DFT results

According to Boltzmann equation in the hybrid HSE06, with Sc's mass set to 114.8, Sc2C3N6 (space group R-3c, no. 167) (temperature: 300, grain: 20, mass of: Sc, mass: 114.8) has a mean lattice thermal conductivity at 300 K by the Boltzmann equation in HSE06, with one element's mass changed of 4.96 W/(m K), a lattice thermal conductivity in its best direction at 300 K by the Boltzmann equation in HSE06, with one element's mass changed of 6.63 W/(m K), a lattice thermal conductivity in its worst direction at 300 K by the Boltzmann equation in HSE06, with one element's mass changed of 4.13 W/(m K), a ratio of the best direction's lattice thermal conductivity to the worst's at 300 K by the Boltzmann equation in HSE06, with one element's mass changed of 1.60, a mean lattice thermal conductivity with one isotope of each element at 300 K by the Boltzmann equation in HSE06, with one element's mass changed of 4.96 W/(m K) and a mean width of the phonons, as a share of their frequency, at 300 K by the Boltzmann equation in HSE06, with one element's mass changed of 2.26 %.

At the Boltzmann equation in the hybrid HSE06, with Sc's mass set to 91.2 level, baddeleyite-type ScOF (temperature: 300, grain: 20, mass of: Sc, mass: 91.2) shows a mean lattice thermal conductivity at 300 K by the Boltzmann equation in HSE06, with one element's mass changed of 6.57 W/(m K), a lattice thermal conductivity in its best direction at 300 K by the Boltzmann equation in HSE06, with one element's mass changed of 8.09 W/(m K), a lattice thermal conductivity in its worst direction at 300 K by the Boltzmann equation in HSE06, with one element's mass changed of 5.00 W/(m K), a ratio of the best direction's lattice thermal conductivity to the worst's at 300 K by the Boltzmann equation in HSE06, with one element's mass changed of 1.62, a mean lattice thermal conductivity with one isotope of each element at 300 K by the Boltzmann equation in HSE06, with one element's mass changed of 6.57 W/(m K) and a mean width of the phonons, as a share of their frequency, at 300 K by the Boltzmann equation in HSE06, with one element's mass changed of 2.48 %.

According to Boltzmann equation in the hybrid HSE06, with Zn's mass set to 24.3, the magnesium zinc sulfide Mg2ZnS3 (space group Cmc21, no. 36) (temperature: 300, grain: 20, mass of: Zn, mass: 24.3) has a mean lattice thermal conductivity at 300 K by the Boltzmann equation in HSE06, with one element's mass changed of 28.16 W/(m K), a lattice thermal conductivity in its best direction at 300 K by the Boltzmann equation in HSE06, with one element's mass changed of 28.84 W/(m K), a lattice thermal conductivity in its worst direction at 300 K by the Boltzmann equation in HSE06, with one element's mass changed of 26.83 W/(m K), a ratio of the best direction's lattice thermal conductivity to the worst's at 300 K by the Boltzmann equation in HSE06, with one element's mass changed of 1.07, a mean lattice thermal conductivity with one isotope of each element at 300 K by the Boltzmann equation in HSE06, with one element's mass changed of 29.47 W/(m K) and a mean width of the phonons, as a share of their frequency, at 300 K by the Boltzmann equation in HSE06, with one element's mass changed of 0.69 %.

At the Boltzmann equation in the hybrid HSE06, with Ge's mass set to 118.7 level, GeW2O8 (space group P2/c) (temperature: 300, mass of: Ge, mass: 118.7) shows a mean lattice thermal conductivity at 300 K by the Boltzmann equation in HSE06, with one element's mass changed of 8.00 W/(m K), a lattice thermal conductivity in its best direction at 300 K by the Boltzmann equation in HSE06, with one element's mass changed of 9.44 W/(m K), a lattice thermal conductivity in its worst direction at 300 K by the Boltzmann equation in HSE06, with one element's mass changed of 6.97 W/(m K), a ratio of the best direction's lattice thermal conductivity to the worst's at 300 K by the Boltzmann equation in HSE06, with one element's mass changed of 1.35, a mean lattice thermal conductivity with one isotope of each element at 300 K by the Boltzmann equation in HSE06, with one element's mass changed of 8.06 W/(m K) and a mean width of the phonons, as a share of their frequency, at 300 K by the Boltzmann equation in HSE06, with one element's mass changed of 1.60 %.

According to Boltzmann equation in the hybrid HSE06, with Bi's mass set to 74.9, BiMg2GaN4 (space group Pmn21) (temperature: 300, mass of: Bi, mass: 74.9) has a mean lattice thermal conductivity at 300 K by the Boltzmann equation in HSE06, with one element's mass changed of 58.51 W/(m K), a lattice thermal conductivity in its best direction at 300 K by the Boltzmann equation in HSE06, with one element's mass changed of 69.82 W/(m K), a lattice thermal conductivity in its worst direction at 300 K by the Boltzmann equation in HSE06, with one element's mass changed of 47.12 W/(m K), a ratio of the best direction's lattice thermal conductivity to the worst's at 300 K by the Boltzmann equation in HSE06, with one element's mass changed of 1.48, a mean lattice thermal conductivity with one isotope of each element at 300 K by the Boltzmann equation in HSE06, with one element's mass changed of 61.00 W/(m K) and a mean width of the phonons, as a share of their frequency, at 300 K by the Boltzmann equation in HSE06, with one element's mass changed of 0.42 %.

According to Boltzmann equation in the hybrid HSE06, with Zn's mass set to 24.3, wurtzite-derived Zn2PN3 (temperature: 300, mass of: Zn, mass: 24.3) has a mean lattice thermal conductivity at 300 K by the Boltzmann equation in HSE06, with one element's mass changed of 41.81 W/(m K), a lattice thermal conductivity in its best direction at 300 K by the Boltzmann equation in HSE06, with one element's mass changed of 47.56 W/(m K), a lattice thermal conductivity in its worst direction at 300 K by the Boltzmann equation in HSE06, with one element's mass changed of 38.75 W/(m K), a ratio of the best direction's lattice thermal conductivity to the worst's at 300 K by the Boltzmann equation in HSE06, with one element's mass changed of 1.23, a mean lattice thermal conductivity with one isotope of each element at 300 K by the Boltzmann equation in HSE06, with one element's mass changed of 42.64 W/(m K) and a mean width of the phonons, as a share of their frequency, at 300 K by the Boltzmann equation in HSE06, with one element's mass changed of 0.81 %.

According to Boltzmann equation in the hybrid HSE06, with Zn's mass set to 24.3, the magnesium zinc oxide Mg2ZnO3 (space group P-3m1, no. 164) (temperature: 300, mass of: Zn, mass: 24.3) has a mean lattice thermal conductivity at 300 K by the Boltzmann equation in HSE06, with one element's mass changed of 23.42 W/(m K), a lattice thermal conductivity in its best direction at 300 K by the Boltzmann equation in HSE06, with one element's mass changed of 24.69 W/(m K), a lattice thermal conductivity in its worst direction at 300 K by the Boltzmann equation in HSE06, with one element's mass changed of 20.86 W/(m K), a ratio of the best direction's lattice thermal conductivity to the worst's at 300 K by the Boltzmann equation in HSE06, with one element's mass changed of 1.18, a mean lattice thermal conductivity with one isotope of each element at 300 K by the Boltzmann equation in HSE06, with one element's mass changed of 24.65 W/(m K) and a mean width of the phonons, as a share of their frequency, at 300 K by the Boltzmann equation in HSE06, with one element's mass changed of 1.40 %.

At the Boltzmann equation in the hybrid HSE06, with Hg's mass set to 107.9 level, the mercury zinc oxide HgZnO2 (space group R-3m, no. 166) (temperature: 300, mass of: Hg, mass: 107.9) shows a mean lattice thermal conductivity at 300 K by the Boltzmann equation in HSE06, with one element's mass changed of 7.19 W/(m K), a lattice thermal conductivity in its best direction at 300 K by the Boltzmann equation in HSE06, with one element's mass changed of 10.83 W/(m K), a lattice thermal conductivity in its worst direction at 300 K by the Boltzmann equation in HSE06, with one element's mass changed of 5.37 W/(m K), a ratio of the best direction's lattice thermal conductivity to the worst's at 300 K by the Boltzmann equation in HSE06, with one element's mass changed of 2.02, a mean lattice thermal conductivity with one isotope of each element at 300 K by the Boltzmann equation in HSE06, with one element's mass changed of 7.25 W/(m K) and a mean width of the phonons, as a share of their frequency, at 300 K by the Boltzmann equation in HSE06, with one element's mass changed of 4.66 %.

At the Boltzmann equation in the hybrid HSE06, with C's mass set to 36 level, the zirconium palladium carbide Zr3PdC (space group Cmcm, no. 63) (temperature: 300, mass of: C, mass: 36.0) (remark: without scattering by electrons; metallic, and in good metals electrons carry most of the heat; the lattice part leaves out scattering by electrons, so may be too high) shows a mean lattice thermal conductivity at 300 K by the Boltzmann equation in HSE06, with one element's mass changed of 7.08 W/(m K), a lattice thermal conductivity in its best direction at 300 K by the Boltzmann equation in HSE06, with one element's mass changed of 10.01 W/(m K), a lattice thermal conductivity in its worst direction at 300 K by the Boltzmann equation in HSE06, with one element's mass changed of 4.22 W/(m K), a ratio of the best direction's lattice thermal conductivity to the worst's at 300 K by the Boltzmann equation in HSE06, with one element's mass changed of 2.37, a mean lattice thermal conductivity with one isotope of each element at 300 K by the Boltzmann equation in HSE06, with one element's mass changed of 7.51 W/(m K) and a lattice thermal conductivity along a at 300 K by the Boltzmann equation in HSE06, with one element's mass changed of 10.01 W/(m K).

According to Boltzmann equation in the hybrid HSE06, with Cd's mass set to 65.4, SnCdP2 chalcopyrite (temperature: 300, mass of: Cd, mass: 65.4) has a mean lattice thermal conductivity at 300 K by the Boltzmann equation in HSE06, with one element's mass changed of 27.62 W/(m K), a lattice thermal conductivity in its best direction at 300 K by the Boltzmann equation in HSE06, with one element's mass changed of 29.67 W/(m K), a lattice thermal conductivity in its worst direction at 300 K by the Boltzmann equation in HSE06, with one element's mass changed of 26.59 W/(m K), a ratio of the best direction's lattice thermal conductivity to the worst's at 300 K by the Boltzmann equation in HSE06, with one element's mass changed of 1.12, a mean lattice thermal conductivity with one isotope of each element at 300 K by the Boltzmann equation in HSE06, with one element's mass changed of 29.24 W/(m K) and a mean width of the phonons, as a share of their frequency, at 300 K by the Boltzmann equation in HSE06, with one element's mass changed of 0.48 %.

At the Boltzmann equation in the hybrid HSE06, with In's mass set to 69.7 level, InAlAs2 (space group R3m) (temperature: 300, grain: 20, mass of: In, mass: 69.7) shows a mean lattice thermal conductivity at 300 K by the Boltzmann equation in HSE06, with one element's mass changed of 31.26 W/(m K), a lattice thermal conductivity in its best direction at 300 K by the Boltzmann equation in HSE06, with one element's mass changed of 33.68 W/(m K), a lattice thermal conductivity in its worst direction at 300 K by the Boltzmann equation in HSE06, with one element's mass changed of 26.43 W/(m K), a ratio of the best direction's lattice thermal conductivity to the worst's at 300 K by the Boltzmann equation in HSE06, with one element's mass changed of 1.27, a mean lattice thermal conductivity with one isotope of each element at 300 K by the Boltzmann equation in HSE06, with one element's mass changed of 31.29 W/(m K) and a mean width of the phonons, as a share of their frequency, at 300 K by the Boltzmann equation in HSE06, with one element's mass changed of 0.48 %.

According to Boltzmann equation in the hybrid HSE06, with O's mass set to 1, zinc-blende MgO (temperature: 300, mass of: O, mass: 1.0) has a mean lattice thermal conductivity at 300 K by the Boltzmann equation in HSE06, with one element's mass changed of 166.31 W/(m K), a lattice thermal conductivity in its best direction at 300 K by the Boltzmann equation in HSE06, with one element's mass changed of 166.31 W/(m K), a lattice thermal conductivity in its worst direction at 300 K by the Boltzmann equation in HSE06, with one element's mass changed of 166.31 W/(m K), a ratio of the best direction's lattice thermal conductivity to the worst's at 300 K by the Boltzmann equation in HSE06, with one element's mass changed of 1.00, a mean lattice thermal conductivity with one isotope of each element at 300 K by the Boltzmann equation in HSE06, with one element's mass changed of 321.08 W/(m K) and a mean width of the phonons, as a share of their frequency, at 300 K by the Boltzmann equation in HSE06, with one element's mass changed of 0.20 %.